Crystal	Symmetry	System	Method	Remark	Result
La2AlInO6	R-3	-	SevenNet-0+D3(BJ) (machine-learned potential)	without LO-TO splitting	highest phonon wavenumber at q = 0 (without LO–TO splitting) 691 1/cm
Sr<sub>4</sub>CdHgAs<sub>4</sub>	Cm, #8	under biaxial strain of +1% in the (001) plane	DFT-HSE06	-	a 17.13 angstrom; lattice parameter b 4.507 angstrom; lattice parameter c 7.588 angstrom; D<sub>calc</sub> 5.460 g/cm^3; average nearest-neighbour interatomic distance 2.895 angstrom; shortest center-to-vertex distance in the Cd coordination polyhedron 2.714 angstrom
ordered Mg<sub>0.5</sub>Cd<sub>0.5</sub>O	Pmmn, #59	-	DFT-r2SCAN	without LO-TO splitting	highest phonon wavenumber at q = 0 (without LO–TO splitting) 525 1/cm
GeTiN<sub>2</sub>O	I4mm, #107	at the lattice parameters of HfTiN<sub>2</sub>O	r2SCAN+rVV10	-	DOS within ~0.2 eV of E<sub>F</sub> 0.025 states/eV per atom
Sr2PtAl	R3m	-	AM05	-	formation energy -0.6 eV/atom
RbKNaP	F-43m	-	DFT-PBEsol	doubtful	static k value 19
SrB2Se4	Cccm	-	DFT-r2SCAN	without LO-TO splitting	highest phonon wavenumber at q = 0 (without LO–TO splitting) 719 1/cm
Sc<sub>3</sub>ZrO	Pm-3m, #221	-	DFT-PBEsol	-	Poisson's ratio (Voigt–Reuss–Hill average) 0.310; aggregate compressional wave velocity V<sub>P</sub> 5.814 km/s; S-wave velocity of the polycrystalline material 3.050 km/s; Debye temperature Θ<sub>D</sub> from the average sound velocity 388.8 K
Sc2CdGa	Immm	-	DFT-HSE06	-	DOS within ~0.4 eV of E<sub>F</sub> 0.506 states/eV per atom
NiCo<sub>3</sub>Si<sub>4</sub>	R3, #146	-	PET-OMAD-S (machine-learned potential)	-	volume per atom 11 A^3/atom
Hf<sub>2</sub>PtAu	Cmmm, #65	-	HISS	-	calculated bandgap energy 0.0 eV
BaIn<sub>2</sub>Sb	P4mm, #99	-	SCAN+rVV10	-	calculated bandgap energy 0.0 eV